Computed values

Formula & Symmetry & System & Theory & Remark & Result \\
\hline
BeZnSi$_2$As$_4$ & #1 & - & MACE-MPA-0 (machine-learned potential) & - & aggregate shear-wave velocity V$_S$ 2.943 km s⁻¹; elastic-constant Debye temperature T$_D$ 355.0 K \\
CO$_2$ & #60 & at 2 GPa & r2SCAN+D4 & doubtful & harmonic mean of the directional hole effective masses 2.700 m_e \\